Calculated properties

Within r2SCAN+U, Ba2CoSi2O7 (P-421m) is found to have a Ba 5p PDOS per atom integrated over occupied states of 5.9, an occupied Ba 5p band centre relative to the VBM of -11.10 eV, a Co 3d PDOS per atom integrated over occupied states of 7.2, an occupied Co 3d band centre relative to the VBM of -2.54 eV, a Si 3p PDOS per atom integrated over occupied states of 0.9 and an occupied Si 3p band centre relative to the VBM of -4.72 eV.
Within r²SCAN, Y3Ir2PdIn2Sn (Amm2, No. 38) is found to have an Y 4d PDOS per atom integrated over occupied states of 2.0, a band center ε_4d − EF of occupied Y states of -2.51 eV, an Ir 5d PDOS per atom integrated over occupied states of 8.2, a band center ε_5d − EF of occupied Ir states of -2.32 eV, a Pd 4d PDOS per atom integrated over occupied states of 9.3 and a band center ε_4d − EF of occupied Pd states of -3.54 eV.
Nb2NiZn3 (P63/mmc, No. 194) was studied in r²SCAN, where its Nb 4d PDOS per atom integrated over occupied states equals 4.7, its band center ε_4d − EF of occupied Nb states equals -1.71 eV, its Ni 3d PDOS per atom integrated over occupied states equals 8.9, its band center ε_3d − EF of occupied Ni states equals -1.99 eV, its Zn 3d PDOS per atom integrated over occupied states equals 9.9 and its band center ε_3d − EF of occupied Zn states equals -7.35 eV.
Within r²SCAN, Ag5Al2 (C2/m, No. 12) is found to have an Ag 4d PDOS per atom integrated over occupied states of 9.8, a band center ε_4d − EF of occupied Ag states of -5.37 eV, an Al 3p PDOS per atom integrated over occupied states of 2.6 and a band center ε_3p − EF of occupied Al states of -3.67 eV.
Within r²SCAN, Ca5Pt2Ag (I4/mcm, No. 140) is found to have a Pt 5d PDOS per atom integrated over occupied states of 9.5, a band center ε_5d − EF of occupied Pt states of -3.08 eV, an Ag 4d PDOS per atom integrated over occupied states of 9.9 and a band center ε_4d − EF of occupied Ag states of -4.86 eV.
SrCaAgTe3 (Cmcm) was studied in r2SCAN+rVV10, where its Ag 4d PDOS per atom integrated over occupied states equals 9.8, its band center ε_4d − EF of occupied Ag states equals -4.13 eV, its Te 5s PDOS per atom integrated over occupied states equals 1.9, its band center ε_5s − EF of occupied Te states equals -10.30 eV, its Te 5p PDOS per atom integrated over occupied states equals 5.0 and its band center ε_5p − EF of occupied Te states equals -1.65 eV.
Sc2Pd2Ge (C2/c) was studied in r²SCAN, where its Sc 3d PDOS per atom integrated over occupied states equals 1.7, its band center ε_3d − EF of occupied Sc states equals -2.18 eV, its Pd 4d PDOS per atom integrated over occupied states equals 9.3, its band center ε_4d − EF of occupied Pd states equals -3.56 eV, its Ge 4s PDOS per atom integrated over occupied states equals 1.4 and its band center ε_4s − EF of occupied Ge states equals -9.03 eV.
Nb4ZnGaC2 (P-6m2, No. 187) was studied in r²SCAN, where its Ga 4p PDOS per atom integrated over occupied states equals 2.1, its band center ε_4p − EF of occupied Ga states equals -3.01 eV, its C 2p PDOS per atom integrated over occupied states equals 3.1 and its band center ε_2p − EF of occupied C states equals -4.70 eV.
bcc Pb was studied in r²SCAN, where its Pb 6s PDOS per atom integrated over occupied states equals 1.8, its band center ε_6s − EF of occupied Pb states equals -8.24 eV, its Pb 6p PDOS per atom integrated over occupied states equals 2.1 and its band center ε_6p − EF of occupied Pb states equals -2.70 eV.
Within r²SCAN, YbGaAl (P63/mmc, No. 194) is found to have a Ga 4p PDOS per atom integrated over occupied states of 2.2, a band center ε_4p − EF of occupied Ga states of -2.71 eV, an Al 3p PDOS per atom integrated over occupied states of 1.9 and a band center ε_3p − EF of occupied Al states of -3.00 eV.
Y4Cu2S (C2/m, No. 12) was studied in r²SCAN, where its Y 4d PDOS per atom integrated over occupied states equals 2.1, its band center ε_4d − EF of occupied Y states equals -1.85 eV, its Cu 3d PDOS per atom integrated over occupied states equals 9.7, its band center ε_3d − EF of occupied Cu states equals -3.23 eV, its S 3p PDOS per atom integrated over occupied states equals 4.6 and its band center ε_3p − EF of occupied S states equals -5.09 eV.
Within r²SCAN, Rb2GeSi3O9 (P63/m, No. 176) is found to have a Si 3p PDOS per atom integrated over occupied states of 0.9, an occupied Si 3p band centre relative to the VBM of -4.66 eV, an O 2p PDOS per atom integrated over occupied states of 5.2 and an occupied O 2p band centre relative to the VBM of -2.77 eV.
Within r²SCAN, RbK2PtO2 (Pnnm, No. 58) is found to have an O 2p PDOS per atom integrated over occupied states of 5.1 and an occupied O 2p band centre relative to the VBM of -3.36 eV.
YPtAu2 (I4/mmm, No. 139) was studied in r²SCAN, where its Y 4d PDOS per atom integrated over occupied states equals 2.2, its band center ε_4d − EF of occupied Y states equals -3.59 eV, its Pt 5d PDOS per atom integrated over occupied states equals 9.1, its band center ε_5d − EF of occupied Pt states equals -3.14 eV, its Au 5d PDOS per atom integrated over occupied states equals 9.6 and its band center ε_5d − EF of occupied Au states equals -4.88 eV.
Sc3MnGa3Ge2 (P-62m, No. 189) was studied in r²SCAN, where its Sc 3d PDOS per atom integrated over occupied states equals 1.9, its band center ε_3d − EF of occupied Sc states equals -2.20 eV, its Mn 3d PDOS per atom integrated over occupied states equals 5.8, its band center ε_3d − EF of occupied Mn states equals -2.61 eV, its Ga 4s PDOS per atom integrated over occupied states equals 1.1 and its band center ε_4s − EF of occupied Ga states equals -7.09 eV.
Cs2Hf(BO3)2 (R-3m, No. 166) was studied in r2SCAN+rVV10, where its O 2p PDOS per atom integrated over occupied states equals 5.0 and its occupied O 2p band centre relative to the VBM equals -2.88 eV.
Ca2Pd3GaGe4 (P-4m2, No. 115) was studied in r²SCAN, where its Ge 4s PDOS per atom integrated over occupied states equals 1.5, its band center ε_4s − EF of occupied Ge states equals -8.72 eV, its Ge 4p PDOS per atom integrated over occupied states equals 3.0 and its band center ε_4p − EF of occupied Ge states equals -3.24 eV.
Sr2DyNbO6 (P21/c) was studied in r²SCAN, where its Dy 5d PDOS per atom integrated over occupied states equals 1.3, its occupied Dy 5d band centre relative to the VBM equals -2.15 eV, its Nb 4d PDOS per atom integrated over occupied states equals 2.5, its occupied Nb 4d band centre relative to the VBM equals -3.09 eV, its O 2p PDOS per atom integrated over occupied states equals 5.0 and its occupied O 2p band centre relative to the VBM equals -1.49 eV.
Within r2SCAN+rVV10, C6H12Li2O12S2 (P-1) is found to have a H 1s PDOS per atom integrated over occupied states of 0.4, an occupied H 1s band centre relative to the VBM of -7.42 eV, a C 2p PDOS per atom integrated over occupied states of 2.6, an occupied C 2p band centre relative to the VBM of -5.16 eV, an O 2p PDOS per atom integrated over occupied states of 4.9 and an occupied O 2p band centre relative to the VBM of -4.38 eV.
Within r²SCAN, FeRh2Ir8 (C2/m) is found to have a Fe 3d PDOS per atom integrated over occupied states of 6.5, a band center ε_3d − EF of occupied Fe states of -3.54 eV, a Rh 4d PDOS per atom integrated over occupied states of 8.2, a band center ε_4d − EF of occupied Rh states of -3.33 eV, an Ir 5d PDOS per atom integrated over occupied states of 7.8 and a band center ε_5d − EF of occupied Ir states of -3.79 eV.
BaAuVTe3 (P21/m) was studied in r2SCAN+rVV10, where its Te 5s PDOS per atom integrated over occupied states equals 1.8, its band center ε_5s − EF of occupied Te states equals -11.08 eV, its Te 5p PDOS per atom integrated over occupied states equals 4.8 and its band center ε_5p − EF of occupied Te states equals -2.57 eV.
Zr6CBi (R-3) was studied in r²SCAN, where its Bi 6p PDOS per atom integrated over occupied states equals 3.6 and its band center ε_6p − EF of occupied Bi states equals -3.61 eV.
CsK2TiF6 (P21/c, No. 14) was studied in r2SCAN+U, where its Cs 5p PDOS per atom integrated over occupied states equals 5.9, its occupied Cs 5p band centre relative to the VBM equals -9.27 eV, its K 3p PDOS per atom integrated over occupied states equals 6.0, its occupied K 3p band centre relative to the VBM equals -14.09 eV, its Ti 3d PDOS per atom integrated over occupied states equals 1.9 and its occupied Ti 3d band centre relative to the VBM equals -3.60 eV.
Y3IrPd2 (Cmmm, No. 65) was studied in r²SCAN, where its Y 4d PDOS per atom integrated over occupied states equals 2.0, its band center ε_4d − EF of occupied Y states equals -2.67 eV, its Ir 5d PDOS per atom integrated over occupied states equals 8.1, its band center ε_5d − EF of occupied Ir states equals -2.62 eV, its Pd 4d PDOS per atom integrated over occupied states equals 9.3 and its band center ε_4d − EF of occupied Pd states equals -3.39 eV.